Simulation summary

## Pm-3m LuMg(100) on P-4m2 Ga2AsP(001) [zincblende (100)]
r2SCAN+rVV10 with HSE06 band edges results
remark: this method failed a lab check: a barrier's change between two metals on one substrate
n-type Schottky barrier height: 0.84 eV
p-type Schottky barrier height: 0.92 eV

## Hf2Si on AlAs (001)
r2SCAN with HSE06 band edges results
remark: this method failed its lab check
n-type Schottky barrier height: 0.74 eV
p-type Schottky barrier height: 1.26 eV

## TiAl2 on diamond (100)
r2SCAN with HSE06 band edges results
remark: this method failed its lab check
n-type Schottky barrier height: 3.95 eV
p-type Schottky barrier height: 1.35 eV

## NiS (02-21) [R3m]/RuSi (110) [P213] interface
r2SCAN+rVV10 with HSE06 band edges results
remark: this method failed a lab check: a barrier's change between two metals on one substrate
n-type Schottky barrier height: 0.39 eV
p-type Schottky barrier height: 0.30 eV

## GaN covered by a-Hf0.8Sc0.2O1.9
r2SCAN with hybrid band edges results
remark: a learned potential made the glass; this method failed a lab check: barrier for electrons
CBO (Hf0.8Sc0.2O1.9 minus GaN): 1.876 eV

## NbSb2 (20-1) [C2/m]/BeSiN2 (100) [Pna21] interface
r2SCAN+rVV10 with HSE06 band edges results
remark: this method failed a lab check: a barrier's change between two metals on one substrate
n-type Schottky barrier height: 3.43 eV
p-type Schottky barrier height: 3.08 eV

## Ir (111) [Fm-3m]/GaGeTe (0001) [R-3m] interface
r2SCAN+rVV10 with HSE06 band edges results
remark: this method failed a lab check: a barrier's change between two metals on one substrate
n-type Schottky barrier height: 0.47 eV
p-type Schottky barrier height: 0.34 eV

## MgRh on AlP (001)
r2SCAN with HSE06 band edges results
remark: this method failed its lab check
n-type Schottky barrier height: 0.70 eV
p-type Schottky barrier height: 1.56 eV

## CuZn (110) deposited on NaCl (001) (rock salt type)
r2SCAN+rVV10 with HSE06 band edges results
n-type Schottky barrier height: 3.33 eV

## TaP (101) [I41md]/InGaO3 (10-10) [P63/mmc] interface
r2SCAN+rVV10 with HSE06 band edges results
remark: this method failed a lab check: a barrier's change between two metals on one substrate
n-type Schottky barrier height: 0.36 eV
p-type Schottky barrier height: 2.94 eV

## Pt3Sn on Ge (111)
r2SCAN with HSE06 band edges results
remark: this method failed its lab check
n-type Schottky barrier height: 0.79 eV
p-type Schottky barrier height: -0.14 eV

## In(101) on Ga2O3(11−20) (corundum structure)
r2SCAN+rVV10 with HSE06 band edges results
n-type Schottky barrier height: 0.39 eV

## TiN (001) deposited on ThO2 (110) (fluorite type)
r2SCAN+rVV10 with HSE06 band edges results
n-type Schottky barrier height: 2.13 eV

## Mg in place of Ga at the interface of Au(001) on GaAs(001), 1.56×10¹⁴ per cm²
HSE06 results
remark: an idealized interface; the same calculation in r2SCAN failed its lab check on Si and Ge
electron barrier height: 1.01 eV
Schottky barrier height for holes: 0.34 eV

## YH2 on 6H-SiC(000-1)
r2SCAN with HSE06 band edges results
remark: this method failed its lab check
n-type Schottky barrier height: 1.68 eV
p-type Schottky barrier height: 1.23 eV

## ML GaSe contacted by TiSe2
r2SCAN+rVV10 with HSE06 band edges results
remark: this method failed a lab check: a barrier's change between two contacts, against spectra
n-type Schottky barrier height: 2.005 eV
p-type Schottky barrier height: 0.983 eV

## RuO2 (101) [P42/mnm]/CdSe (10-10) [P63mc] interface
r2SCAN+rVV10 with HSE06 band edges results
remark: this method failed a lab check: a barrier's change between two metals on one substrate
n-type Schottky barrier height: 0.71 eV
p-type Schottky barrier height: 0.74 eV

## ML SnS contacted by Co (10-10)
r2SCAN+rVV10 with HSE06 band edges results
remark: the sheet didn't stay whole; this method failed a lab check: a barrier's change between two contacts, against spectra
n-type Schottky barrier height: 0.613 eV
p-type Schottky barrier height: 1.525 eV

## ZrSi on BP (110)
r2SCAN with HSE06 band edges results
remark: this method failed a lab check: a barrier's change between two contacts on one III–V crystal; this method failed a lab check: a barrier's change between two nitrides or other such compounds on Si or Ge
n-type Schottky barrier height: 1.24 eV
p-type Schottky barrier height: 0.71 eV

## TaB2 (10-12) [P6/mmm]/CuAlS2 (110) [I-42d] interface
r2SCAN+rVV10 with HSE06 band edges results
remark: this method failed a lab check: a barrier's change between two metals on one substrate
n-type Schottky barrier height: 1.46 eV
p-type Schottky barrier height: 1.68 eV

## Ta2Si on Si(111), with segregated Ir
r2SCAN with HSE06 band edges results
remark: this method failed its lab check
n-type Schottky barrier height: 0.71 eV
p-type Schottky barrier height: 0.41 eV

## Pm-3m ScAl3(111) on R-3m Ba3P2O8(0001)
r2SCAN+rVV10 with HSE06 band edges results
remark: this method failed a lab check: a barrier's change between two metals on one substrate
n-type Schottky barrier height: 2.80 eV
p-type Schottky barrier height: 4.26 eV

## Ni2Ge on c-BN(110)
r2SCAN with HSE06 band edges results
remark: this method failed its lab check
n-type Schottky barrier height: 2.75 eV
p-type Schottky barrier height: 3.03 eV

## the interface of Al(001) on GaAs(001), ending in As
r²SCAN results
remark: an idealized interface; this method failed its lab check on Si and Ge
electron barrier height: 0.47 eV
Schottky barrier height for holes: 0.49 eV